Relaxed structures from a DFT study of the reaction O-ZrCl3* + H2O → O-ZrCl2(OH)* + HCl (co-reactant's ligand exchange; following O-H* + ZrCl4 → O-ZrCl3* + HCl; the grafted Zr is bonded to one O and two OH of the surface) on hydroxylated hexagonal La2O3(0001), with 10.0 OH per nm²

They can include metastable forms and reference structures, such as a clean host or a free molecule. Learned potentials proposed many of the starting structures, and made any amorphous part.

A slab (Cl3H13La36O61Zr), relaxed in r2SCAN+rVV10 with the first 45 atoms held:
114
Lattice="11.7859 0 0 -5.893 10.2069 0 0 0 27.5" pbc="T T F"
O 1.963 1.134 6
O 5.892 1.134 6
O 9.82 1.134 6
O -0.001 4.536 6
O 3.927 4.536 6
O 7.856 4.536 6
O -1.966 7.938 6
O 1.963 7.938 6
O 5.892 7.938 6
La -0.001 2.267 6.603
La 3.928 2.267 6.603
La 7.856 2.267 6.603
La -1.965 5.67 6.603
La 1.963 5.67 6.603
La 5.892 5.67 6.603
La -3.93 9.072 6.603
La -0.001 9.072 6.603
La 3.928 9.072 6.603
O 3.926 0 8.106
O 7.855 0 8.106
O 11.784 0 8.106
O 1.962 3.402 8.106
O 5.891 3.402 8.106
O 9.82 3.402 8.106
O -0.002 6.805 8.106
O 3.926 6.805 8.106
O 7.855 6.805 8.106
La 1.96 1.131 9.585
La 5.888 1.131 9.585
La 9.817 1.131 9.585
La -0.005 4.533 9.585
La 3.924 4.533 9.585
La 7.853 4.533 9.585
La -1.969 7.936 9.585
La 1.96 7.936 9.585
La 5.888 7.936 9.585
O -0.004 2.265 10.241
O 3.924 2.265 10.241
O 7.853 2.265 10.241
O -1.968 5.668 10.241
O 1.96 5.668 10.241
O 5.889 5.668 10.241
O -3.933 9.07 10.241
O -0.004 9.07 10.241
O 3.924 9.07 10.241
O 5.901 1.062 12.012
O 9.879 1.131 12.027
O 5.895 7.935 11.964
O 1.894 1.197 12.058
O 4.026 4.56 12.053
O 7.815 4.566 12.127
O -1.966 7.918 12.108
O -0.036 4.563 12.249
O 1.893 7.87 12.209
La 3.939 2.225 12.714
La 7.883 2.203 12.697
La 2.062 5.574 12.711
La -0.041 9.091 12.652
La 3.971 9.066 12.728
La -0.03 2.248 12.772
La -2.073 5.677 12.78
La 5.899 5.778 12.755
La -3.988 9.123 12.762
O 5.985 2.774 14.261
O 4.05 7.077 14.317
O -4.095 7.293 14.273
O 5.736 9.848 14.268
O 8.123 0.104 14.387
O 3.657 0.36 14.437
O 9.276 3.103 14.393
O 2.716 3.333 14.404
H 5.873 3.646 14.722
O 1.588 5.817 15.014
O -0.147 8.697 14.99
O 0.125 2.384 15.203
O -1.85 5.767 15.182
O 5.917 5.173 15.323
La 1.974 7.994 15.583
La 9.929 1.209 15.742
La 5.957 7.816 15.741
La 5.896 0.789 15.781
La 2.126 1.462 15.906
La 3.679 4.784 15.872
La 8.066 4.448 15.951
La -0.053 4.615 16.107
La -2.072 7.932 16.103
O 4.01 9.154 16.744
O -4.087 9.354 16.727
O 7.665 2.136 16.827
O 4.351 2.485 16.762
O 7.89 6.507 17.243
O -0.107 6.815 17.246
O -1.667 3.351 17.429
O 1.915 3.792 17.381
O -1.175 9.797 17.543
O 3.231 6.793 17.558
O 1.553 9.387 17.621
H 7.844 1.852 17.735
H 4.376 2.456 17.724
H -4.336 9.255 17.657
O 0.235 1.304 17.873
H -0.312 2.108 18
H 0.674 9.286 18.03
H 2.698 6.277 18.183
H 7.623 6.688 18.151
H 0.129 7.017 18.159
H 9.698 3.161 18.274
H 1.914 3.621 18.327
H -1.632 10.076 18.34
Zr 3.358 8.774 18.535
H -0.04 0.688 18.568
Cl 5.775 8.302 19.207
Cl 9.373 0.864 19.526
Cl 1.977 7.536 20.199

A slab (Cl3H13La36O61Zr), relaxed in r2SCAN+rVV10 with the first 45 atoms held:
114
Lattice="11.7859 0 0 -5.893 10.2069 0 0 0 27.5" pbc="T T F"
O 1.963 1.134 6
O 5.892 1.134 6
O 9.82 1.134 6
O -0.001 4.536 6
O 3.927 4.536 6
O 7.856 4.536 6
O -1.966 7.938 6
O 1.963 7.938 6
O 5.892 7.938 6
La -0.001 2.267 6.603
La 3.928 2.267 6.603
La 7.856 2.267 6.603
La -1.965 5.67 6.603
La 1.963 5.67 6.603
La 5.892 5.67 6.603
La -3.93 9.072 6.603
La -0.001 9.072 6.603
La 3.928 9.072 6.603
O 3.926 0 8.106
O 7.855 0 8.106
O 11.784 0 8.106
O 1.962 3.402 8.106
O 5.891 3.402 8.106
O 9.82 3.402 8.106
O -0.002 6.805 8.106
O 3.926 6.805 8.106
O 7.855 6.805 8.106
La 1.96 1.131 9.585
La 5.888 1.131 9.585
La 9.817 1.131 9.585
La -0.005 4.533 9.585
La 3.924 4.533 9.585
La 7.853 4.533 9.585
La -1.969 7.936 9.585
La 1.96 7.936 9.585
La 5.888 7.936 9.585
O -0.004 2.265 10.241
O 3.924 2.265 10.241
O 7.853 2.265 10.241
O -1.968 5.668 10.241
O 1.96 5.668 10.241
O 5.889 5.668 10.241
O -3.933 9.07 10.241
O -0.004 9.07 10.241
O 3.924 9.07 10.241
O 5.888 7.93 11.945
O 5.891 1.071 12.013
O 9.892 1.147 12.044
O 1.89 1.178 12.055
O 3.99 4.569 12.061
O 7.8 4.551 12.094
O -1.929 7.885 12.089
O -0.025 4.551 12.246
O 1.919 7.919 12.225
La 3.918 2.24 12.68
La 7.873 2.21 12.695
La 2.043 5.605 12.716
La 5.898 5.77 12.74
La -3.956 9.069 12.725
La -0.055 9.1 12.665
La 4.018 9.087 12.735
La -0.018 2.251 12.797
La -2.081 5.653 12.781
O 5.905 2.849 14.229
O 7.687 7.067 14.179
O 6.048 9.861 14.216
O 3.727 0.264 14.314
O 2.528 3.279 14.345
O 4.084 7.172 14.277
O 9.248 3.184 14.352
O 8.119 0.213 14.452
H 5.843 3.702 14.736
O 1.659 5.852 15.045
O -0.062 8.733 15.026
O -1.692 5.833 15.171
O -0.015 2.348 15.364
O 5.815 5.199 15.395
La 1.978 1.209 15.636
La 2.055 8.039 15.606
La 5.837 0.836 15.746
La 5.994 7.757 15.721
La 9.737 1.378 15.89
La 8.064 4.606 15.861
La 3.622 4.684 15.877
La 0.007 4.623 16.155
La -1.936 7.927 16.18
O 4.188 9.241 16.642
O 4.033 2.36 16.682
O -4.034 9.276 16.731
O 7.483 2.313 16.798
O 7.954 6.54 17.236
O -1.901 3.645 17.31
O 0.014 6.863 17.284
O 3.534 6.896 17.463
H 3.926 2.264 17.635
O -1.046 9.809 17.565
H 7.629 2.178 17.742
H -4.255 9.218 17.672
O 1.801 9.512 17.651
O 1.965 4.278 17.766
H 7.649 6.741 18.128
H 0.951 9.427 18.114
O 1.59 1.721 18.192
H 1.684 2.721 18.201
H 9.772 3.415 18.237
H 3.14 6.348 18.157
H 0.269 7.087 18.187
H -1.621 10.16 18.25
Zr 3.654 8.856 18.46
H 1.841 4.78 18.58
H 0.795 1.495 18.693
Cl 10.032 1.04 19.131
Cl 5.961 8.203 19.221
Cl 2.253 7.605 20.115

A slab (Cl3H13La36O61Zr), relaxed in r2SCAN+rVV10 with the first 45 atoms held:
114
Lattice="11.7859 0 0 -5.893 10.2069 0 0 0 27.5" pbc="T T F"
O 1.963 1.134 6
O 5.892 1.134 6
O 9.82 1.134 6
O -0.001 4.536 6
O 3.927 4.536 6
O 7.856 4.536 6
O -1.966 7.938 6
O 1.963 7.938 6
O 5.892 7.938 6
La -0.001 2.267 6.603
La 3.928 2.267 6.603
La 7.856 2.267 6.603
La -1.965 5.67 6.603
La 1.963 5.67 6.603
La 5.892 5.67 6.603
La -3.93 9.072 6.603
La -0.001 9.072 6.603
La 3.928 9.072 6.603
O 3.926 0 8.106
O 7.855 0 8.106
O 11.784 0 8.106
O 1.962 3.402 8.106
O 5.891 3.402 8.106
O 9.82 3.402 8.106
O -0.002 6.805 8.106
O 3.926 6.805 8.106
O 7.855 6.805 8.106
La 1.96 1.131 9.585
La 5.888 1.131 9.585
La 9.817 1.131 9.585
La -0.005 4.533 9.585
La 3.924 4.533 9.585
La 7.853 4.533 9.585
La -1.969 7.936 9.585
La 1.96 7.936 9.585
La 5.888 7.936 9.585
O -0.004 2.265 10.241
O 3.924 2.265 10.241
O 7.853 2.265 10.241
O -1.968 5.668 10.241
O 1.96 5.668 10.241
O 5.889 5.668 10.241
O -3.933 9.07 10.241
O -0.004 9.07 10.241
O 3.924 9.07 10.241
O 5.888 7.931 11.944
O 5.89 1.071 12.012
O 9.894 1.146 12.045
O 1.888 1.177 12.056
O 3.989 4.568 12.06
O 7.8 4.551 12.09
O -1.927 7.885 12.09
O -0.025 4.552 12.246
O 1.919 7.92 12.22
La 3.916 2.24 12.68
La 7.874 2.21 12.695
La 2.045 5.607 12.717
La 5.898 5.769 12.741
La -3.955 9.065 12.724
La -0.054 9.101 12.667
La 4.016 9.086 12.734
La -0.017 2.255 12.795
La -2.083 5.655 12.784
O 5.903 2.85 14.228
O 7.686 7.055 14.17
O 6.055 9.844 14.225
O 3.729 0.267 14.314
O 2.526 3.279 14.346
O 4.08 7.168 14.272
O 8.117 0.212 14.448
O 9.242 3.184 14.353
H 5.841 3.702 14.737
O 1.656 5.851 15.046
O -0.065 8.73 15.028
O -1.69 5.831 15.178
O -0.019 2.342 15.358
O 5.812 5.201 15.4
La 1.975 1.205 15.633
La 2.051 8.037 15.608
La 5.833 0.836 15.744
La 5.995 7.762 15.716
La 9.732 1.376 15.891
La 8.062 4.606 15.864
La 3.622 4.683 15.879
La 0.009 4.618 16.156
La -1.93 7.922 16.194
O 4.185 9.237 16.64
O 4.029 2.358 16.683
O -4.028 9.274 16.734
O 7.479 2.314 16.798
O 7.956 6.539 17.238
O -1.901 3.644 17.309
O 0.024 6.861 17.29
O 3.525 6.895 17.463
H 3.927 2.262 17.637
O 1.799 9.514 17.65
O -1.043 9.811 17.569
H 7.623 2.176 17.742
H -4.252 9.219 17.674
O 1.965 4.28 17.77
H 3.12 6.344 18.149
H 7.642 6.745 18.126
H 0.949 9.432 18.114
O 1.587 1.725 18.189
H 1.687 2.725 18.198
H 9.768 3.408 18.234
H 0.282 7.085 18.191
H -1.624 10.166 18.247
Zr 3.65 8.855 18.46
H 1.829 4.776 18.585
H 0.792 1.502 18.692
Cl 10.033 1.039 19.128
Cl 5.959 8.198 19.215
Cl 2.254 7.617 20.125

A slab (Cl2H12La36O61Zr), relaxed in r2SCAN+rVV10 with the first 45 atoms held:
112
Lattice="11.7859 0 0 -5.893 10.2069 0 0 0 27.5" pbc="T T F"
O 1.963 1.134 6
O 5.892 1.134 6
O 9.82 1.134 6
O -0.001 4.536 6
O 3.927 4.536 6
O 7.856 4.536 6
O -1.966 7.938 6
O 1.963 7.938 6
O 5.892 7.938 6
La -0.001 2.267 6.603
La 3.928 2.267 6.603
La 7.856 2.267 6.603
La -1.965 5.67 6.603
La 1.963 5.67 6.603
La 5.892 5.67 6.603
La -3.93 9.072 6.603
La -0.001 9.072 6.603
La 3.928 9.072 6.603
O 3.926 0 8.106
O 7.855 0 8.106
O 11.784 0 8.106
O 1.962 3.402 8.106
O 5.891 3.402 8.106
O 9.82 3.402 8.106
O -0.002 6.805 8.106
O 3.926 6.805 8.106
O 7.855 6.805 8.106
La 1.96 1.131 9.585
La 5.888 1.131 9.585
La 9.817 1.131 9.585
La -0.005 4.533 9.585
La 3.924 4.533 9.585
La 7.853 4.533 9.585
La -1.969 7.936 9.585
La 1.96 7.936 9.585
La 5.888 7.936 9.585
O -0.004 2.265 10.241
O 3.924 2.265 10.241
O 7.853 2.265 10.241
O -1.968 5.668 10.241
O 1.96 5.668 10.241
O 5.889 5.668 10.241
O -3.933 9.07 10.241
O -0.004 9.07 10.241
O 3.924 9.07 10.241
O 5.887 7.919 11.95
O 5.893 1.072 12.017
O 9.88 1.136 12.033
O 1.899 1.201 12.051
O 4.007 4.56 12.054
O 7.811 4.568 12.116
O -1.943 7.913 12.096
O 1.901 7.891 12.198
O -0.027 4.543 12.269
La -0.035 9.095 12.645
La 3.929 2.238 12.695
La 7.884 2.215 12.693
La 2.053 5.594 12.716
La 5.893 5.77 12.745
La -3.99 9.113 12.742
La 3.994 9.071 12.739
La -0.029 2.22 12.811
La -2.067 5.674 12.775
O 5.869 9.858 14.147
O 5.96 2.839 14.234
O -4.071 7.22 14.227
O 4.042 7.076 14.286
O 8.087 0.185 14.42
O 3.663 0.349 14.436
O 9.299 3.143 14.362
O 2.634 3.311 14.39
H 5.854 3.684 14.741
O 1.598 5.832 15.031
O -0.126 8.722 14.989
O -1.785 5.826 15.165
O 0.062 2.308 15.352
O 5.867 5.218 15.374
La 1.973 8.01 15.628
La 5.895 0.819 15.743
La 5.99 7.807 15.707
La 9.81 1.295 15.822
La 2.132 1.444 15.852
La 8.07 4.546 15.897
La 3.648 4.788 15.868
La -0.05 4.607 16.12
La -2.044 7.974 16.088
O 4.088 9.138 16.552
O 4.321 2.479 16.732
O 7.581 2.225 16.804
O -4.135 9.432 16.824
O 7.919 6.585 17.203
O -0.048 6.86 17.232
O -1.895 3.637 17.338
O 1.888 3.719 17.403
O -1.104 9.804 17.534
O 3.23 6.792 17.55
H 7.768 2.054 17.735
H 4.344 2.458 17.694
H -4.504 9.219 17.695
O 1.764 9.437 17.701
H 7.596 6.822 18.076
H 0.094 7.132 18.144
H 9.833 3.296 18.235
H 2.672 6.355 18.208
H 0.915 9.377 18.164
H -1.666 10.107 18.251
H 1.926 3.621 18.358
Zr 3.701 8.788 18.427
O 5.662 8.115 18.585
Cl 10.182 0.963 19.008
H 5.871 7.576 19.354
Cl 2.665 7.793 20.454

A slab (Cl2H12La36O61Zr), relaxed in r2SCAN+rVV10 with the first 45 atoms held:
112
Lattice="11.7859 0 0 -5.893 10.2069 0 0 0 27.5" pbc="T T F"
O 1.963 1.134 6
O 5.892 1.134 6
O 9.82 1.134 6
O -0.001 4.536 6
O 3.927 4.536 6
O 7.856 4.536 6
O -1.966 7.938 6
O 1.963 7.938 6
O 5.892 7.938 6
La -0.001 2.267 6.603
La 3.928 2.267 6.603
La 7.856 2.267 6.603
La -1.965 5.67 6.603
La 1.963 5.67 6.603
La 5.892 5.67 6.603
La -3.93 9.072 6.603
La -0.001 9.072 6.603
La 3.928 9.072 6.603
O 3.926 0 8.106
O 7.855 0 8.106
O 11.784 0 8.106
O 1.962 3.402 8.106
O 5.891 3.402 8.106
O 9.82 3.402 8.106
O -0.002 6.805 8.106
O 3.926 6.805 8.106
O 7.855 6.805 8.106
La 1.96 1.131 9.585
La 5.888 1.131 9.585
La 9.817 1.131 9.585
La -0.005 4.533 9.585
La 3.924 4.533 9.585
La 7.853 4.533 9.585
La -1.969 7.936 9.585
La 1.96 7.936 9.585
La 5.888 7.936 9.585
O -0.004 2.265 10.241
O 3.924 2.265 10.241
O 7.853 2.265 10.241
O -1.968 5.668 10.241
O 1.96 5.668 10.241
O 5.889 5.668 10.241
O -3.933 9.07 10.241
O -0.004 9.07 10.241
O 3.924 9.07 10.241
O 5.887 7.923 11.948
O 5.896 1.072 12.017
O 9.883 1.132 12.025
O 1.894 1.205 12.063
O 4.009 4.561 12.053
O 7.81 4.565 12.119
O -1.949 7.917 12.094
O 1.898 7.886 12.204
O -0.023 4.541 12.269
La -0.041 9.095 12.644
La 3.935 2.24 12.697
La 7.891 2.213 12.697
La 2.057 5.589 12.72
La -3.991 9.113 12.74
La 3.989 9.071 12.73
La -0.041 2.225 12.817
La -2.067 5.672 12.768
La 5.896 5.774 12.753
O 5.974 2.834 14.236
O -4.081 7.224 14.22
O 5.844 9.84 14.176
O 4.042 7.089 14.291
O 8.105 0.177 14.419
O 3.673 0.349 14.429
O 9.325 3.127 14.352
O 2.664 3.319 14.407
H 5.846 3.679 14.74
O 1.609 5.821 15.04
O -0.117 8.722 14.984
O -1.781 5.821 15.143
O 0.074 2.293 15.357
O 5.854 5.214 15.369
La 1.992 8.012 15.601
La 5.906 0.813 15.741
La 5.971 7.841 15.707
La 9.823 1.257 15.844
La 2.148 1.45 15.851
La 8.068 4.535 15.88
La 3.65 4.794 15.895
La -0.058 4.598 16.111
La -2.048 7.963 16.07
O 4.06 9.108 16.627
O 4.328 2.474 16.748
O 7.585 2.227 16.795
O -4.12 9.438 16.804
O 7.942 6.575 17.173
O -0.072 6.843 17.234
O -1.893 3.634 17.33
O 1.882 3.728 17.416
O -1.104 9.783 17.544
O 3.128 6.812 17.621
O 1.667 9.483 17.631
H 7.783 2.052 17.723
H 4.387 2.459 17.709
H -4.386 9.223 17.71
H 7.613 6.719 18.067
H 0.045 7.172 18.129
H 0.797 9.422 18.063
H 9.809 3.291 18.224
H 2.519 6.328 18.194
H -1.671 10.113 18.244
H 1.923 3.577 18.364
Zr 3.478 8.788 18.52
Cl 10.024 0.983 19.027
Cl 5.831 7.985 19.092
O 2.508 8.197 20.122
H 1.937 7.878 20.817

A slab (Cl2H12La36O61Zr), relaxed in r2SCAN+rVV10 with the first 45 atoms held:
112
Lattice="11.7859 0 0 -5.893 10.2069 0 0 0 27.5" pbc="T T F"
O 1.963 1.134 6
O 5.892 1.134 6
O 9.82 1.134 6
O -0.001 4.536 6
O 3.927 4.536 6
O 7.856 4.536 6
O -1.966 7.938 6
O 1.963 7.938 6
O 5.892 7.938 6
La -0.001 2.267 6.603
La 3.928 2.267 6.603
La 7.856 2.267 6.603
La -1.965 5.67 6.603
La 1.963 5.67 6.603
La 5.892 5.67 6.603
La -3.93 9.072 6.603
La -0.001 9.072 6.603
La 3.928 9.072 6.603
O 3.926 0 8.106
O 7.855 0 8.106
O 11.784 0 8.106
O 1.962 3.402 8.106
O 5.891 3.402 8.106
O 9.82 3.402 8.106
O -0.002 6.805 8.106
O 3.926 6.805 8.106
O 7.855 6.805 8.106
La 1.96 1.131 9.585
La 5.888 1.131 9.585
La 9.817 1.131 9.585
La -0.005 4.533 9.585
La 3.924 4.533 9.585
La 7.853 4.533 9.585
La -1.969 7.936 9.585
La 1.96 7.936 9.585
La 5.888 7.936 9.585
O -0.004 2.265 10.241
O 3.924 2.265 10.241
O 7.853 2.265 10.241
O -1.968 5.668 10.241
O 1.96 5.668 10.241
O 5.889 5.668 10.241
O -3.933 9.07 10.241
O -0.004 9.07 10.241
O 3.924 9.07 10.241
O 5.887 7.919 11.949
O 5.898 1.076 12.012
O 9.885 1.135 12.031
O 4.008 4.562 12.044
O 1.895 1.204 12.06
O 7.819 4.571 12.118
O -1.95 7.913 12.093
O 1.89 7.884 12.216
O -0.028 4.539 12.271
La -0.045 9.101 12.644
La 3.937 2.242 12.693
La 7.891 2.216 12.697
La 2.055 5.583 12.72
La 5.893 5.766 12.741
La -3.99 9.115 12.737
La 3.987 9.072 12.73
La -0.034 2.22 12.82
La -2.064 5.675 12.783
O 5.848 9.835 14.149
O 5.978 2.846 14.224
O -4.072 7.225 14.231
O 4.027 7.066 14.274
O 8.075 0.184 14.407
O 3.683 0.369 14.417
O 9.305 3.142 14.374
O 2.671 3.326 14.402
H 5.847 3.686 14.732
O 1.584 5.806 15.042
O -0.144 8.706 14.983
O -1.796 5.815 15.188
O 0.081 2.299 15.369
O 5.862 5.223 15.358
La 1.967 7.994 15.581
La 5.91 0.82 15.728
La 5.974 7.829 15.679
La 9.816 1.292 15.852
La 2.176 1.466 15.854
La 8.057 4.543 15.902
La 3.652 4.814 15.893
La -2.049 7.964 16.106
La -0.062 4.6 16.153
O 4.044 9.116 16.544
O 4.354 2.514 16.728
O 7.572 2.249 16.81
O -4.145 9.44 16.761
O 7.874 6.593 17.212
O -0.069 6.858 17.252
O -1.868 3.57 17.37
O 1.891 3.716 17.42
O 1.633 9.543 17.549
O -1.153 9.836 17.52
O 3.239 6.873 17.585
H 7.777 1.988 17.717
H 4.418 2.467 17.687
H -4.392 9.251 17.679
H 0.784 9.427 18.012
H 7.598 6.752 18.121
H 9.671 3.223 18.231
H 0.131 7.11 18.16
H 2.725 6.418 18.268
H -1.614 10.117 18.313
H 1.999 3.656 18.373
Zr 3.492 8.965 18.412
O 9.757 0.79 18.593
H 10.475 1.116 19.143
Cl 5.816 8.368 19.214
Cl 2.132 8.009 20.269
